Computed values

monoclinic HfO<sub>2</sub> (P2<sub>1</sub>/c), Ba dopant on a Hf site adjacent to a Ba dopant on a Hf site (Ba<sub>Hf</sub>–Ba<sub>Hf</sub>), charge 0, on the O site with 3 Hf at 2.04 to 2.14 Å, atom: Ba with 10 O at 2.34 to 3.25 Å, part of the defect by PBEsol ΔSCF on r2SCAN geometries (remark: such values missed their lab check, which had only other elements) -> Ba 3d binding energy minus that of barium substituting for hafnium in charge state -2 1.94 eV